Simulation summary

When a pair of neutral Y and Cs atoms in vacuum (lowest state found, E(AB) − E(A) − E(B)) is calculated with scalar-relativistic ωB97M-V (remark: not checked against measurements), the V(r = 1.4 Å) is 68.68 eV, the V(r = 1.5 Å) is 48.68 eV, the V(r = 1.6 Å) is 34.84 eV, the V(r = 1.8 Å) is 18.03 eV, the V(r = 2 Å) is 9.153 eV and the V(r = 2.2 Å) is 4.557 eV.